Simulation summary

We ran r2SCAN+rVV10 on a surface O atom (bonded to 5 Mg, and to Ti of the adsorbate; 0.2 Å above the adsorbate-free surface's top heavy atom) beside the adsorbed product of the step TiCl4 → TiCl3* + Cl* on bare MgO(100) (coverage 0.71 per nm²) (remark: the product may have lower forms) and found that its minimum bond distance r$_{min}$(O–Mg) is 2.13 angstrom, its max. O-Mg bond distance is 2.46 angstrom and its d(O–Ti_ads) is 1.92 angstrom.